First-principles data

Task: estimate the rev-vdW-DF2 result for H_ad on free-standing ML 2H-MoS$_2$ (remark: not checked against measurements).
Answer: ΔH$_f$(q = 0) vs H$_2$ gas 1.63 eV

Task: estimate the rev-vdW-DF2 result for a vanadium–vacancy pair, with V substituting for W and the vacancy on the S sublattice, in free-standing single-layer 2H-WS$_2$ (remark: a lower bound, as the guest's own compounds aren't counted; not checked against measurements).
Answer: neutral dopant formation energy in W-rich conditions with bcc V as the dopant reference 1.72 eV and neutral dopant formation energy in S-rich conditions with bcc V as the dopant reference 0.47 eV